[HSE06] SrIn2O4 in Pnma, carriers: electrons: least vertical distance from the electrons' band to the next, near its edge, in HSE06, up to 5 eV = 1.67 eV
[r2SCAN+U] BaV3O8 in P21/m: largest atomic moment = 0.68 μB, magnetisation = 0.00 T, lead of parallel spins over the best other order = -2 meV per magnetic atom
[HSEsol] trigonal CaF6LuNa in P3: computed least direct gap = 9.80 eV, density = 5.59 g/cm³, energy above competing phases = -3 meV/atom
[PBEsol] orthorhombic Ca23O32Sn4Zn in Cmmm: bulk modulus = 107 GPa
[r2SCAN] Sr12Al14O33 in P1: bulk modulus = 96 GPa
[r2SCAN+U] monoclinic GaO8V3 in Cm (remark: the magnetic order is undecided): net magnetic moment = 0.17 μB/atom
[PBEsol] tetragonal AuLi8 in I4/mmm: bulk modulus = 20 GPa
[r2SCAN] UPd2Si2 in I4/mmm: formation energy = -0.74 eV/atom
[r2SCAN] orthorhombic In2IrSr (010) in Cmcm: surface energy = 0.73 J/m2
[derived from HSE06, and from the study of doping limits (r2SCAN, against HSE06's band edges)] Ruddlesden-Popper Ba2SnO4 in I4/mmm: span between the two doping limits = 3.58 eV
[r2SCAN+rVV10] tetragonal Sr5Tl3 (105) in I4/mcm: surface energy = 0.60 J/m2
[r2SCAN] monoclinic LaMg11Ni in C2/m: net magnetic moment = 0.00 μB/atom